First-principles data

Task: estimate the r2SCAN result for Ta3W3Ti2 (Immm, no. 71) (under an applied pressure of 4 GPa).
Answer: calculated energy gap 0.00 eV

Task: estimate the PBEsol result for Ir4AuSn5 (P4/mmm, no. 123) (in the unit cell of Co4AuSn5).
Answer: calculated energy gap 0.00 eV